DFT results

| formula | case | method | remark | result |
|---|---|---|---|---|
| V_O–Cl pair near the monoclinic HfO2(001)/amorphous SiO2 heterointerface | 0.2 Å from interface 1, on the monoclinic HfO2 side | r²SCAN | one site in one model; the defect moves or rebonds away from this site; includes a wider rearrangement of the stack; its depth differs with its charge; not checked against measurements | Eb(Cl) at constant q = +1 (vs. free Cl atom, Eb > 0 means bound) 4.87 eV; Eb(Cl) at constant q = 0 (vs. free Cl atom, Eb > 0 means bound) 2.87 eV; Eb(Cl) at constant q = -1 (vs. free Cl atom, Eb > 0 means bound) 4.18 eV; binding energy (positive if bound) relative to a free Cl atom (Fermi level at the VBM of monoclinic HfO2) 0.06 eV; binding energy (positive if bound) relative to a free Cl atom (Fermi level at mid-gap of monoclinic HfO2) 2.36 eV; binding energy (positive if bound) relative to a free Cl atom (Fermi level at the CBM of monoclinic HfO2) 4.18 eV |
| O vacancy complexed with added chlorine near the interface of a HfO2 film with its Si(001) substrate | 0.3 Å into the amorphous HfO2 from interface 1, the upper (001) face of silicon against HfO2 | HISS | one site in one model; the defect moves or rebonds away from this site; includes a wider rearrangement of the stack; not checked against measurements | Eb(Cl) at constant q = +1 (vs. free Cl atom, Eb > 0 means bound) 4.96 eV |
| Cl added to a threefold-coordinated Si atom (bonded to three C) near the interface of SiO2 with the polar surfaces of 4H-SiC (model 3) | 0.7 Å inside 4H-SiC from interface 1, SiO2/4H-SiC on the (0001) Si face | r²SCAN | one site in one model; the site was built around H, so may be tight; a lower structure may be missing; its depth differs with its charge; not checked against measurements | Eb(Cl) at constant q = 0 (vs. free Cl atom, Eb > 0 means bound) 4.55 eV; Eb(Cl) (free-atom reference, EF = EV of 4H-SiC, positive if bound) 3.48 eV; binding energy relative to an isolated Cl atom with the Fermi level at midgap of 4H-SiC (positive = bound) 4.55 eV; Cl removal energy referenced to the free atom at EF = Ev + Eg of 4H-SiC (positive if bound) 4.39 eV |
| Si dangling bond (backed by three N) after Cl addition, near the interface of Si3N4 on the polar faces of Al0.25Ga0.75N | 5.1 Å into amorphous Si3N4 from interface 2 (N face, (000-1), of Al0.25Ga0.75N) | HSE06 | one site in one model; the site was built around H, so may be tight; a lower structure may be missing; not checked against measurements | Eb(Cl) at constant q = 0 (vs. free Cl atom, Eb > 0 means bound) 3.60 eV; chlorine binding energy referenced to the free atom (Fermi energy at the Al0.25Ga0.75N valence-band maximum, positive if favourable) 1.76 eV; Cl binding energy Eb (free-atom reference, positive if bound, EF at Al0.25Ga0.75N midgap) 3.60 eV; Cl binding energy Eb (free-atom reference, positive if bound, EF at the Al0.25Ga0.75N CBM) 3.05 eV |